Calculated properties

crystal, space group, functional, remark, result
Hf(0001) coating on Hf-terminated SrHfO3(101), -, r2SCAN+rVV10 with HSE06 band edges, -, Ec − EF at the interface 1.76 eV
Bi(0001)/1L-GeS, -, r2SCAN+rVV10 with HSE06 band edges, "this method failed a lab check: a barrier's change between two contacts, against spectra", Ec − EF at the interface 1.08 eV; EF − Ev at the interface 1.32 eV
orthorhombic GeAsSe(001) on a monoclinic TaON(100) substrate, -, r2SCAN+rVV10, -, work of separation per unit area 0.297 J m⁻²; shortest nearest-neighbor distance across the interface 3.04 Å; interface dipole potential -0.467 eV
fcc Pt(110) on a β-Ag2MoO4(110) substrate, -, r2SCAN+rVV10, -, shortest nearest-neighbor distance across the interface 2.06 Å; interface dipole potential 0.202 eV
NbInO3, Fd-3m, r2SCAN meta-GGA, -, volumetric mass density 5.74 g/cc; formation energy with respect to competing phases 69 meV per atom; cohesion energy 5.75 eV/atom; total density of states (TDOS) at EF 0.05 per eV per atom
"La0.5Y0.5Al0.5Sc0.5O3–AgNb0.5Ta0.5O3 heterointerface, strained to SrTiO3 (001)", -, a dielectric-dependent hybrid + spin-orbit coupling, -, VBO (La0.5Y0.5Al0.5Sc0.5O3 relative to AgNb0.5Ta0.5O3) -0.906 eV; calculated bandgap of La0.5Y0.5Al0.5Sc0.5O3 6.67 eV; calculated bandgap of AgNb0.5Ta0.5O3 2.64 eV
trigonal La2O2Se(01-11) on a cubic PbTiO3(100) substrate, -, r2SCAN+rVV10, -, work of separation per unit area 1.41 J m⁻²; shortest nearest-neighbor distance across the interface 1.97 Å; interface dipole potential -0.569 eV
Heusler Co2MnGe(110) on a cubic AlP(110) substrate, -, r2SCAN+rVV10, this method failed a lab check: work of separation, work of separation per unit area 2.47 J m⁻²
Pnma SrRuO3(101) on Fm-3m MgS(100), -, r2SCAN+rVV10, this method failed a lab check: work of separation, work of separation per unit area 1.45 J m⁻²
pyrochlore La2Zr2O7(110) on a wolframite InNbO4(110) substrate, -, r2SCAN+rVV10, -, work of separation per unit area 1.58 J m⁻²; shortest nearest-neighbor distance across the interface 2.09 Å; interface dipole potential -1.14 eV
fcc Au(111) on a tetragonal CdSnAs2(110) substrate, -, r2SCAN+rVV10, this method failed a lab check: work of separation, work of separation per unit area 1.23 J m⁻²
Fm-3m Al(110) on C2/c SrAl4O7(001), -, r2SCAN+rVV10, this method failed a lab check: work of separation, work of separation per unit area 1.12 J m⁻²
tetragonal Sr2TiO4(001) on an orthorhombic Zn2SnO4(001) [spinel (100)] substrate, -, r2SCAN+rVV10, -, work of separation per unit area 1.54 J m⁻²; shortest nearest-neighbor distance across the interface 1.93 Å; interface dipole potential -2.01 eV
InSe(0001) (P6_3/mmc)/tetragonal CdZnTe2(100) [zincblende (110)] stack, -, r2SCAN+rVV10 with HSE06 band edges, -, VBO (InSe relative to CdZnTe2) -0.398 eV; CBO (InSe relative to CdZnTe2) -0.806 eV
cubic ZrRu(110)/tetragonal SrO2(001) stack, -, r2SCAN+rVV10 with HSE06 band edges, this method failed a lab check: a barrier's change between two metals on one substrate, Ec − EF at the interface 2.48 eV; EF − Ev at the interface 2.23 eV
MgBa2O3, P-3m1, r2SCAN meta-GGA, -, calculated minimum direct energy gap 2.72 eV